DFT results

r2SCAN predicts that Ag₂Mg₃Sr (C2/m) has an orbital-resolved DOS at E_F for Sr 4d (eV⁻¹ per Sr atom) of 0.70 and an orbital-resolved DOS at E_F for Ag 4d (eV⁻¹ per Ag atom) of 0.027.